DFT results

1. orthorhombic BeCu2SnSe4 [Aem2]: DFT (r2SCAN) crystallographic density Dx 5.436 g cm⁻³, ⟨dNN⟩ 2.317 Å, unit-cell edge length a 7.940 Å, b-axis length 7.946 Å, c 11.05 Å
2. triclinic NbSeTe [P1]: rev-vdW-DF2 crystallographic density Dx 6.885 g cm⁻³, ⟨dNN⟩ 2.664 Å, unit-cell edge length a 7.113 Å, b-axis length 7.114 Å, c 7.448 Å, average nearest-neighbor distance at the 8-coordinate Nb site 2.894 Å